Calculated properties

| crystal | space group | case | method | remark | result |
|---|---|---|---|---|---|
| Y3TiGa12 | No. 123 | - | DFT (r2SCAN) | - | electrons per atom (filled shells, Y 4d) 2.5; band centre from the Fermi level (filled shells, Y 4d) -2.74 eV; electrons per atom (filled shells, Ti 3d) 3.0; band centre from the Fermi level (filled shells, Ti 3d) -1.91 eV; electrons per atom (filled shells, Ga 4s) 1.1; band centre from the Fermi level (filled shells, Ga 4s) -6.22 eV |
| V3O2(BO3) | No. 18 | - | r2SCAN+U | - | electron mass (along c) 2.2 m_e; electron mass (along a) 4.0 m_e; electron mass (along b) 7.8 m_e |
| Sc6SiS5 | No. 12 | - | hybrid DFT (HSE06) | - | calculated band gap 0.00 eV |
| AgPt2S3 | No. 164 | - | DFT (r2SCAN) | - | electron density of states mass 1.1 m_e; effective density of conduction states at 300 K 3.1e+19 per cm³; distance to the next conduction band 1.15 eV; hole mass 0.77 m_e; hole density of states mass 1.9 m_e; effective density of valence states at 300 K 6.4e+19 per cm³ |
| Rb3PaNp2Te6 | C2/m | 237Np Mössbauer spectrum | r2SCAN+rVV10 | - | isomer shift against NpAl2 (Np) 26 mm/s |
| Cs3LaBi2Te6 | C2/m | - | r2SCAN+rVV10 | - | mean Bader charge (Cs) 0.75 e; mean Bader charge (La) 1.76 e; mean Bader charge (Bi) 0.91 e; mean Bader charge (Te) -0.97 e |
| C16H13BrN2O4S | No. 2 | - | hybrid DFT (HSE06) | - | calculated least direct gap 2.93 eV; calculated band gap with spin-orbit coupling 2.88 eV |
| Pt6BBi2 | No. 12 | - | DFT (r2SCAN) | - | quadrupole coupling size (Bi) 104 MHz; highest NQR line (Bi) 16.6 MHz |
| Tb3CuSnSe7 | P63 | - | DFT (r2SCAN) | - | mean Bader basin volume (Tb) 17.3 Å³; mean Bader basin volume (Cu) 15.0 Å³; mean Bader basin volume (Sn) 18.6 Å³; mean Bader basin volume (Se) 29.7 Å³ |
| Tm2AlSi2 | No. 71 | - | DFT (r2SCAN) | metallic, and in good metals electrons carry most of the heat | electronic thermal conductivity by Wiedemann Franz at 300 K 30 W/(m K); bulk over shear modulus 1.50; longitudinal sound speed 5.09 km/s; transverse sound speed 3.03 km/s; mean sound speed 3.35 km/s; Debye temperature 371 K; minimum lattice thermal conductivity 0.86 W/(m K) |
| Ba9La2S12 | No. 12 | - | r2SCAN+rVV10 | - | gap slope with pressure -36.0 meV/GPa; calculated gap slope with log volume 1.65 eV; hydrostatic bulk modulus 45.7 GPa |
| CdAl2Se2S2 | C2 | - | DFT (r2SCAN) | - | formation energy -1.06 eV per atom |